Simulation summary

With DFT (PBE), we obtain for a neutral vacant Te site (next to 6 Ga) in a sheet of GeGa2Te4 (calculated in a cell of 28 atoms) an electronic DOS in a window of about ±0.4 eV centered on the Fermi energy of 0.268 states/eV per atom.
Calculations on WCr (Pm-3m) with DFT (PBEsol) (remark: doubtful) yield an electronic DOS in a window of about ±0.4 eV centered on the Fermi energy of 0.562 states/eV per atom, a ħω_p (directional average) of 5.324 eV, an orientation-averaged ρλ product of 8.849 10⁻¹⁶ Ω m² and a mixing energy relative to Cr and W in the Im-3m structure of 30.47 meV per atom.
With r2SCAN meta-GGA, we obtain for Bi incorporated on the Ta sublattice in Nb3Ta2C5 (R-3m) (1 of 8 replaced) an electronic DOS in a window of about ±0.4 eV centered on the Fermi energy of 0.304 states/eV per atom.
With DFT-LDA, we obtain for MgTiB4 (Immm) an electronic DOS in a window of about ±0.4 eV centered on the Fermi energy of 0.261 states/eV per atom.
With AM05, we obtain for a neutral vacant Cu site (next to 4 Al and 8 Cu) in AlCu3 (Pmmm) (calculated in a cell of 32 atoms) an electronic DOS in a window of about ±0.4 eV centered on the Fermi energy of 0.289 states/eV per atom.
Calculations on a neutral vacant Mg site in HfMg (R-3m) (calculated in a cell of 32 atoms) with r2SCAN meta-GGA yield an electronic DOS in a window of about ±0.4 eV centered on the Fermi energy of 0.782 states/eV per atom.
Calculations on neutral antisite As on the Ta sublattice (next to 2 As and 4 P) in Ta2AsP (Imm2) (calculated in a cell of 36 atoms) with DFT (PBE) yield an electronic DOS in a window of about ±0.4 eV centered on the Fermi energy of 0.293 states/eV per atom.
With LAK, we obtain for Zr incorporated on the La sublattice in Pd2LaGe2 (I4/mmm) (1 of 5 replaced) an electronic DOS in a window of about ±0.4 eV centered on the Fermi energy of 0.485 states/eV per atom.